formula; symmetry; case; method; strain energy [meV/atom]; longitudinal stress in uniaxial tension (+) or compression (−) [GPa]
orthorhombic CdMgS₂; No. 31; +2.4% strain applied along the [001] axis; r2SCAN-L; 1.488; 0.835